Computed values

1. h-BN, Si–Si complex (Si_{B}–Si_{B}), at the measured lattice, charge +1, spin 1/2, about C1 symmetry, nucleus: N with 2 B at 1.43 to 1.44 Å and 1 Si at 1.70 Å, 1.7 Å from the atom with the most spin: r2SCAN on HSE06 geometries ¹⁴N nuclear quadrupole coupling constant -1.26 MHz, Voronoi spin population of the atom 0.057 electrons
2. AlN, Y–Li complex (Y_{Al}–Li_{Al}), charge -1, spin 1/2, about Cs symmetry, nucleus: N with 4 Al at 1.89 to 1.91 Å, 2.95 Å from the atom with the most spin, mean of 2 alike: r2SCAN on HSE06 geometries ¹⁴N nuclear quadrupole coupling constant -0.16 MHz, Voronoi spin population of the atom 0.031 electrons